Simulation summary

Crystal & Space group & System & Theory & Theoretical E_gap [eV] \\
\hline
Sr3Au2Ga4 & C2/m & - & HSEsol & 0.00 \\
MoVSe4 & Pmma & - & HSE06+D3(BJ) & 0.00 \\
LaRuNAs (100) & P4/nmm & 8.1 Å thick layer & HSEsol & 0.00 \\
NbRh & - & slab cut parallel to the (001) plane, thickness ≈ 11 Å & BLYP & 0.00 \\